Calculated properties

gaseous FeBr(CO)2, name: bromodicarbonyliron / PBE0-D3(BJ)//ωB97X-D3(BJ) (remark: a ground state's spin is unsure) / electronic energy of the doublet relative to the quartet 0.38 eV
gaseous Rh(Me-amd)⁻, quartet, anion of: (N,N'-dimethylacetamidinato)rhodium / B2GP-PLYP-D3(BJ)//ωB97X-D3(BJ) (remark: the doublet is spin-contaminated, so the true gap may differ much; a ground state's spin is unsure) / electronic energy of the doublet relative to the quartet 0.12 eV
gaseous Os(OH)4⁻, quartet, anion of: tetrahydroxoosmium / ωB97M-V//ωB97X-D3(BJ) (remark: the doublet is spin-contaminated, so the true gap may differ much) / electronic energy of the doublet relative to the quartet 0.52 eV
gaseous Rh(O2CH)⁻, quartet, anion of: (formato)rhodium / ωB97M-V//ωB97X-D3(BJ) (remark: the doublet is spin-contaminated, so the true gap may differ much; a ground state's spin is unsure) / electronic energy of the doublet relative to the quartet -0.01 eV